Calculated properties

1. NaErCl4 in P2/c, (001) surface, 6.8 Å film: DFT-HSE06 VBM depth below vacuum 8.40 eV
2. ordered MoSe1.6Te0.4, 2D sheet: DFT-r2SCAN E_vac − E_CBM 3.98 eV
3. Al9CuAg2 in No. 147: DFT-r2SCAN DOS within ~0.4 eV of EF 0.349 states/eV per atom
4. Sn2Ag3Ni3 in No. 166, (11-20) surface, 10.9 Å film: DFT-r2SCAN DOS within ~0.2 eV of EF 0.476 states/eV per atom
5. Pb3MgS3Se in No. 38: SevenNet-0 (machine-learned potential) atomic volume 25.6 Å³/atom
6. PtBaTe in No. 194: SevenNet-l3i5 (machine-learned potential) modulus of rigidity (Hill average) 21.61 GPa, E_Hill 57.89 GPa, C11 125.4 GPa, C12 80.65 GPa, C13 30.19 GPa, C33 65.06 GPa
7. TiKS2 in No. 160, neutral missing potassium atom (VK), 28-atom cell, from the pure elements: DFT-r2SCAN formation enthalpy 0.71 eV
8. beta-trigermanium tetranitride in No. 176, silver-for-germanium substitution (AgGe), 16.7% Ag: DFT-HSE06 calculated largest eigenvalue gap in the neighborhood of the Fermi level 0.942 eV, calculated gap between the highest occupied and lowest unoccupied levels 0.000 eV
9. Ag2ThRb2Se4 in No. 12: MS0 (remark: doubtful: it includes the strain energy of another functional's geometry) heat of formation -1.18 eV per atom
10. Sc4CP2 in No. 55: DFT-PBEsol atomic volume 17.4 Å³/atom
11. SnPdSc in No. 190, cadmium-for-palladium substitution (CdPd) (10-fold site), 1 in 12: DFT-r2SCAN (remark: doubtful) DOS within ~0.4 eV of EF 0.336 states/eV per atom
12. FeGeOS in No. 19: DFT (LDA) DOS within ~0.4 eV of EF 0.551 states/eV per atom, spin polarisation of the electronic states near the Fermi level -20.66 %, max. atomic spin moment ms 1.154 μB
13. AgPtTi in No. 10: DFT-PBEsol (remark: doubtful: the cell and its end members may not have kept one structure) alloy formation enthalpy from the Cmmm parent compounds Pt2Ag and Ti2Ag -375.0 meV per atom
14. Sn2PbCs2Te4 in No. 12: DFT-HSE06 calculated bandgap energy 1.10 eV
15. RuTa2N3 in No. 189, (10-10) surface, 17.7 Å film: HSE12 DOS within ~0.2 eV of EF 0.251 states/eV per atom
16. Sn3Nb4 in No. 139: PET-OMat-S (machine-learned potential) heat of formation -0.12 eV per atom
17. Cu3Y2Si in No. 69, neutral missing copper atom (VCu) (site 1 of 2), 36-atom cell, from the pure elements: DFT-PBEsol formation enthalpy 1.13 eV
18. NpO2 in Fm-3m, (110) surface, 3.8 Å film: DFT-PBEsol net magnetic moment μ 1.00 μB per atom
19. Al3Ga2ScN6 in No. 156, neutral gallium-on-aluminum antisite defect (GaAl) (site 1 of 3), 36-atom cell, from the pure elements: DFT-HSE06 (remark: doubtful: it includes the strain energy of another functional's geometry) formation enthalpy 1.83 eV
20. Ca2NBr (calcium nitride bromide) in No. 166, (11-20) surface, 3.7 Å film: DFT (LDA) VBM depth below vacuum 3.33 eV
21. Ti4C3Sb in No. 194: DFT (LDA) DOS within ~0.4 eV of EF 0.429 states/eV per atom
22. Cu2CaSi in No. 194, zinc-for-copper substitution (ZnCu), 1 in 16: DFT-PBEsol ΔE_sub 0.19 eV
23. InAgLaSr, (110)-oriented film, about 8 Å thick, with Ga for the outermost In: DFT-PBEsol ⟨dNN⟩ 3.175 Å, thickness between the outermost atoms 5.864 Å, separation between a replacement atom and the closest atom in the rest of the thin film 3.159 Å
24. Zn4Sn4Te5Se3 in No. 35: rev-vdW-DF2 atomic volume 29.6 Å³/atom
25. ilmenite-type LiNbO3 in R-3, Co substituting for Li, 12.5% Co: v2-sregTM net spin magnetisation per cell 1.998 μB, max. atomic spin moment ms 1.997 μB
26. NiCoAs in No. 216: DFT-PBEsol (remark: without LO-TO splitting) maximum zone-center phonon frequency (no LO-TO splitting) 287 cm⁻¹
27. ordered Sb2Se0.5Te2.5 in No. 44, (100) surface, 4.3 Å film: SCAN+rVV10 (remark: doubtful: it includes the strain energy of another functional's geometry) surface energy σ 0.29 J m⁻²
28. AgHfSc in No. 62, (001) surface, 18.1 Å film: WC vacuum work function 3.83 eV
29. TiAl3, (111) film, about 9 Å thick, with Rh for the outermost Al: DFT (LDA) DOS within ~0.2 eV of EF 0.806 states/eV per atom
30. VAg2BaS4 in No. 23: AM05 (remark: doubtful: it includes the strain energy of another functional's geometry) heat of formation -0.89 eV per atom
31. Rh5CuAl4 in P4/mmm, (110) surface, 6.3 Å film: DFT-PBEsol DOS within ~0.2 eV of EF 0.700 states/eV per atom
32. Al2Cs2P2S in No. 12, (010) surface, 7.9 Å film: DFT-HSE06 calculated minimum direct energy gap 2.396 eV